Simulation summary

The jump of one host Au atom into a neighboring Au vacancy in AuAl2 (Fm-3m) (4.25 Å jump with fractional vector 0, 0.5, 0.5) was studied in r²SCAN (remark: not checked against measurements), where its energy barrier equals 2.98 eV.
The hop of a host Al atom into an adjacent Al vacancy in hexagonal Zr₄Al₃ (P6/mmm) (jump vector (0.5, 0.5, 0) in fractional coordinates, jump length 2.72 Å) was studied in PBEsol (remark: not checked against measurements), where its energy barrier equals 1.04 eV.
Within r²SCAN, the impurity-diffusion jump of one palladium atom into a neighboring molybdenum vacancy in cubic Mo (Im3̄m) (jump vector (0.5, 0.5, 0.5) in fractional coordinates, jump length 2.73 Å) (remark: not checked against measurements) is found to have an energy barrier of 0.83 eV.
Within PBEsol, the hop of a host Si atom into an adjacent Si vacancy in orthorhombic YSi (Cmcm) (jump vector (0, 0, -1) in fractional coordinates, jump length 3.84 Å) (remark: not checked against measurements; not relaxed in its magnetic state) is found to have an energy barrier of 3.35 eV.